Simulation summary

Task: estimate the r²SCAN result for Hf2Be2Ga [P4/mbm].
Answer: magnetic moment 0.00 μB/atom

Q: What does r2SCAN+rVV10 give for LaZnPO [P4/nmm]?
A: The magnetic moment is 0.00 μB/atom.

Task: estimate the r²SCAN result for Hf2RuOs [Fm-3m].
Answer: magnetic moment 0.00 μB/atom

Q: What does r²SCAN give for MgZnSi2Sb4 [I-4]?
A: The magnetic moment is 0.00 μB/atom.

Task: estimate the r²SCAN result for Bi5Al3Br12 [R-3c].
Answer: magnetic moment 0.00 μB/atom

Task: estimate the r2SCAN+rVV10 result for Sr2FeSbO6 [C2/m].
Answer: magnetic moment 0.00 μB/atom

Task: estimate the r2SCAN+rVV10 result for carbonyl sulfide [R3m].
Answer: magnetic moment 0.00 μB/atom

Q: What does r2SCAN+U give for CoAl3O6 [R3]?
A: The magnetic moment is 0.00 μB/atom.

Q: What does r²SCAN give for CaRhGe3 [I4mm]?
A: The magnetic moment is 0.00 μB/atom.

Q: What does r²SCAN give for BaPbSi2O6 [P2_1]?
A: The magnetic moment is 0.00 μB/atom.

Q: What does r2SCAN+rVV10 give for K6HgS4 [P6_3mc]?
A: The magnetic moment is 0.00 μB/atom.

Task: estimate the r2SCAN+rVV10 result for barium hexafluorostannate [R-3].
Answer: magnetic moment 0.00 μB/atom

Q: What does r2SCAN+rVV10 give for Ti3SiO [Cmcm]?
A: The magnetic moment is 0.00 μB/atom.

Task: estimate the r²SCAN result for Cs3InO3 [C2/m].
Answer: magnetic moment 0.00 μB/atom

Q: What does r2SCAN+rVV10 give for Sc4C2Br5 [C2/m]?
A: The magnetic moment is 0.00 μB/atom.

Task: estimate the r2SCAN0 result for Sr24CrHf5O36 [P-3] (remark: the magnetic order is undecided).
Answer: magnetic moment 0.03 μB/atom

Q: What does r2SCAN+rVV10 give for NaAsF6 [R-3]?
A: The magnetic moment is 0.00 μB/atom.

Q: What does r2SCAN+U give for HfW4O12 [I4/mmm]?
A: The magnetic moment is 0.00 μB/atom.

Task: estimate the HSE06 result for copper arsenate [P-1].
Answer: magnetic moment 0.00 μB/atom

Q: What does r2SCAN+rVV10 give for KZnP [P6_3/mmc]?
A: The magnetic moment is 0.00 μB/atom.

Task: estimate the HSE06 result for MgGa2GeN4 [Pmn2_1].
Answer: magnetic moment 0.00 μB/atom

Q: What does r2SCAN+rVV10 give for ZrReFe [Amm2]?
A: The magnetic moment is 0.00 μB/atom.

Task: estimate the r²SCAN result for Li5Ni7O12 [P1] (remark: the magnetic order is undecided).
Answer: magnetic moment 0.12 μB/atom

Task: estimate the r²SCAN result for YPdCu [Pmma].
Answer: magnetic moment 0.00 μB/atom